Crystal, Space group, System, observed, Method, Result
BaLiBiTe3, "P21/m, No. 11", -, -, WC, calculated band gap 1.1 eV
Heusler MgNi2In, "Fm-3m, No. 225", "(110) facet, thickness t = 4.3 Å", -, LDA, work function 3.7 eV
Nb3In, "Pm-3n, No. 223", "Ga incorporated on the In sublattice (Ga_{In}), 1 of 8 replaced", -, HISS, density of states within about 0.4 eV of the Fermi level 0.970 states/eV per atom
NpPd3, P63/mmc, -, "NpPd3 (Pm-3m): ordered moment 2 μB (for Np, 4.2 K)", r²SCAN+SOC, "density of states within about 0.4 eV of the Fermi level 1.576 states/eV per atom; largest spin moment on one atom 3.309 μB; largest orbital moment on one atom, in size 4.125 μB"